First-principles data

r²SCAN run on Nb6MoPt (I4/mmm, no. 139) finished: 400–700 nm absorption cross section per volume of a sphere in water in the small-particle limit = 11 μm²/μm³, 700–1350 nm absorption cross section per volume of a sphere in water in the small-particle limit = 3.0 μm²/μm³
r²SCAN run on Sc3SiC (Cmcm, no. 63) finished: 400–700 nm absorption cross section per volume of a sphere in water in the small-particle limit = 16 μm²/μm³, 700–1350 nm absorption cross section per volume of a sphere in water in the small-particle limit = 5.4 μm²/μm³
r²SCAN run on Ba2MgAu4Ga3 (P-4m2, no. 115) finished: 400–700 nm absorption cross section per volume of a sphere in water in the small-particle limit = 23 μm²/μm³, 700–1350 nm absorption cross section per volume of a sphere in water in the small-particle limit = 5.2 μm²/μm³
r²SCAN run on MgAgZnAl2 (I4mm) finished: 400–700 nm absorption cross section per volume of a sphere in water in the small-particle limit = 9.5 μm²/μm³, 700–1350 nm absorption cross section per volume of a sphere in water in the small-particle limit = 3.9 μm²/μm³
r²SCAN run on Ca2MgAg3Sn4 (P-4m2, no. 115) finished: 400–700 nm absorption cross section per volume of a sphere in water in the small-particle limit = 17 μm²/μm³, 700–1350 nm absorption cross section per volume of a sphere in water in the small-particle limit = 5.4 μm²/μm³
r²SCAN run on Pd6Cu2Ge (C2/m) finished: 400–700 nm absorption cross section per volume of a sphere in water in the small-particle limit = 19 μm²/μm³, 700–1350 nm absorption cross section per volume of a sphere in water in the small-particle limit = 3.6 μm²/μm³
r²SCAN run on La3Mg2Zn9 (Immm, no. 71) finished: 400–700 nm absorption cross section per volume of a sphere in water in the small-particle limit = 16 μm²/μm³, 700–1350 nm absorption cross section per volume of a sphere in water in the small-particle limit = 4.4 μm²/μm³
r2SCAN+U run on CaCr4O8 (R-3m, no. 166) finished: 400–700 nm absorption cross section per volume of a sphere in water in the small-particle limit = 1.8 μm²/μm³, 700–1350 nm absorption cross section per volume of a sphere in water in the small-particle limit = 7.4 μm²/μm³
r²SCAN run on MgZr2TiC (P4/mmm, no. 123) finished: 400–700 nm absorption cross section per volume of a sphere in water in the small-particle limit = 14 μm²/μm³, 700–1350 nm absorption cross section per volume of a sphere in water in the small-particle limit = 5.2 μm²/μm³
r²SCAN run on SrRh3Sn2 (P6/mmm) finished: 400–700 nm absorption cross section per volume of a sphere in water in the small-particle limit = 26 μm²/μm³, 700–1350 nm absorption cross section per volume of a sphere in water in the small-particle limit = 4.3 μm²/μm³
r²SCAN run on Rh3Au2In8 (Cmmm, no. 65) finished: 400–700 nm absorption cross section per volume of a sphere in water in the small-particle limit = 19 μm²/μm³, 700–1350 nm absorption cross section per volume of a sphere in water in the small-particle limit = 5.1 μm²/μm³
r²SCAN run on Sr2NiPd3As4 (P-4m2, no. 115) finished: 400–700 nm absorption cross section per volume of a sphere in water in the small-particle limit = 30 μm²/μm³, 700–1350 nm absorption cross section per volume of a sphere in water in the small-particle limit = 6.6 μm²/μm³
r²SCAN run on La4RhPd3 (Pmm2, no. 25) finished: 400–700 nm absorption cross section per volume of a sphere in water in the small-particle limit = 16 μm²/μm³, 700–1350 nm absorption cross section per volume of a sphere in water in the small-particle limit = 6.7 μm²/μm³
r²SCAN run on Hf3In (Pm-3m, no. 221) finished: 400–700 nm absorption cross section per volume of a sphere in water in the small-particle limit = 16 μm²/μm³, 700–1350 nm absorption cross section per volume of a sphere in water in the small-particle limit = 3.9 μm²/μm³
r²SCAN run on ScHf4Zn5 (P4/mmm, no. 123) finished: 400–700 nm absorption cross section per volume of a sphere in water in the small-particle limit = 14 μm²/μm³, 700–1350 nm absorption cross section per volume of a sphere in water in the small-particle limit = 4.0 μm²/μm³
r²SCAN run on Sr2PtZn3Al4 (P-4m2) finished: 400–700 nm absorption cross section per volume of a sphere in water in the small-particle limit = 21 μm²/μm³, 700–1350 nm absorption cross section per volume of a sphere in water in the small-particle limit = 5.7 μm²/μm³
r²SCAN run on La2RhIrGe4 (Amm2, no. 38) finished: 400–700 nm absorption cross section per volume of a sphere in water in the small-particle limit = 19 μm²/μm³, 700–1350 nm absorption cross section per volume of a sphere in water in the small-particle limit = 7.5 μm²/μm³
r²SCAN run on Cu4ScSe4 (I-42m, no. 121) finished: 400–700 nm absorption cross section per volume of a sphere in water in the small-particle limit = 3.4 μm²/μm³, 700–1350 nm absorption cross section per volume of a sphere in water in the small-particle limit = 7.6 μm²/μm³
r²SCAN run on In4Ga5Sn2 (P2/m) finished: 400–700 nm absorption cross section per volume of a sphere in water in the small-particle limit = 5.7 μm²/μm³, 700–1350 nm absorption cross section per volume of a sphere in water in the small-particle limit = 1.3 μm²/μm³
r²SCAN run on Rh2Cd5 (Pbam, no. 55) finished: 400–700 nm absorption cross section per volume of a sphere in water in the small-particle limit = 17 μm²/μm³, 700–1350 nm absorption cross section per volume of a sphere in water in the small-particle limit = 6.3 μm²/μm³
r²SCAN run on Mg5Rh4In (P4/mmm, no. 123) finished: 400–700 nm absorption cross section per volume of a sphere in water in the small-particle limit = 21 μm²/μm³, 700–1350 nm absorption cross section per volume of a sphere in water in the small-particle limit = 4.4 μm²/μm³
r²SCAN run on PdZr2S4 (Fd-3m, no. 227) finished: 400–700 nm absorption cross section per volume of a sphere in water in the small-particle limit = 18 μm²/μm³, 700–1350 nm absorption cross section per volume of a sphere in water in the small-particle limit = 4.6 μm²/μm³
r²SCAN run on La2Pd4InGa3 (P-4m2) finished: 400–700 nm absorption cross section per volume of a sphere in water in the small-particle limit = 29 μm²/μm³, 700–1350 nm absorption cross section per volume of a sphere in water in the small-particle limit = 4.9 μm²/μm³
r²SCAN run on Mg6Pd2Au (P42/mnm) finished: 400–700 nm absorption cross section per volume of a sphere in water in the small-particle limit = 21 μm²/μm³, 700–1350 nm absorption cross section per volume of a sphere in water in the small-particle limit = 2.4 μm²/μm³